Q: What does ωB97M-V/SMD//B3LYP-D4 give for the intermediate in the aqueous cleavage of the Ti-N bond of Ti(OOH)(OH)2-NHTi(OH)3 (a cluster model of titanium nitride in peroxide) by F⁻ (3 further explicit waters, etchant at 1 mol/L, a path on which the metal first binds the new group; at this point: with the bond whole and a new group other than water on the metal)?
A: The Ti(central)–N(leaving) Wiberg index is 0.53.